r²SCAN+rVV10 gives AgInTe$_{2}$ [I$\bar{4}$2d] a calculated band gap of 0.56 eV. In experiments on it, the band gap is 0.96 eV (chalcopyrite).